Computed values

crystal & space group & case & functional & result & observed \\
\hline
tetragonal lanthanum oxide fluoride & No. 129 & - & r2SCAN meta-GGA & density ρ 5.97 g/cm^3; signed distance to the hull of all other phases (positive above) -58 meV/atom; E$_{coh}$ 6.71 eV per atom & LaOF (CaF2 type, Fm-3m): density = 6 g/cm³ (X-ray density from lattice constants, X-ray diffraction) \\
CdGa$_4$As$_4$S & No. 8 & gap: own, wavelength: 589, thickness: 500 & r2SCAN with independent particles and r2SCANh's gap, where absorption reaches 1 per μm & photon energy at α = 1 × 10⁴ cm⁻¹ 1.61 eV & - \\